- rhombohedral strontium aluminum niobium oxide (Sr₂AlNbO₆) [R-3m], neutral vacancy on the O sublattice, O-rich limit: r²SCAN defect formation energy 6.11 eV
- spodumene (LiAlSi₂O₆), neutral vacancy on the Si sublattice, Si-rich limit: r²SCAN defect formation energy 13.68 eV
- Ruddlesden-Popper Sr₂CoO₄, neutral vacancy on the O sublattice, O-rich limit: r²SCAN+U defect formation energy 1.23 eV
- trigonal MgZrTeO₆ [P321], neutral vacancy on the O sublattice, O-rich limit: r²SCAN defect formation energy 3.40 eV